DFT results

According to r²SCAN, KYBeF$_6$ in P2$_1$/m has a net magnetization of 0.0 Bohr magnetons per atom.
As measured, Ni3P (I-4) has a bulk modulus of 195 GPa (schreibersite, 298 K, isothermal, third-order Birch-Murnaghan fit, powder and single-crystal data, synchrotron XRD compression). At the r²SCAN level, Ni3P in I-4 shows a bulk modulus B$_0$ of 221 GPa.
According to r²SCAN+U, CuRu$_3$O$_{12}$ in R3c (remark: the magnetic order is undecided) has a net magnetization of 0.1 Bohr magnetons per atom.
According to r²SCAN, the YGa$_2$ (10-12) surface in P6/mmm has an electron work function of 3.5 eV.
According to HSE06, HgZn$_3$Se$_4$ in I-42m has a net magnetization of 0.0 Bohr magnetons per atom.
According to the RPA on a reaction (on r²SCAN's orbitals), LaCuSi in P63/mmc (reaction: uptake_O2) has a RPA-calculated energy liberated on incorporation of O$_2$ of 11.05 eV per molecule.
At the r²SCAN level, Fe$_2$Co$_2$Al$_7$ in C2/m shows a V/N of 13 A^3/atom.
At the r²SCAN level, CsNaS in P4/nmm shows a net magnetization of 0.0 Bohr magnetons per atom.
At the r²SCAN level, the cerium nitride (100) surface in Fm-3m shows an electron work function of 1.5 eV.
At the r²SCAN+rVV10 level, MgAlO(PO$_4$) in P2$_1$/c (remark: without LO-TO splitting) shows a highest phonon wavenumber at q = 0 (without LO–TO splitting) of 1181 cm-1.
As measured, PbF2 (Fm-3m) has a band gap of 5.0 eV (CaF2 type, approximate). According to HSE06, PbF2 in Fm-3m has a theoretical minimum direct energy gap of 5.86 eV and a theoretical band-gap energy (incl. SOC) of 5.34 eV.
At the PBEsol level, the spinel CuTi$_2$S$_4$ (100) surface shows a surface energy per unit area of 0.6 J/m².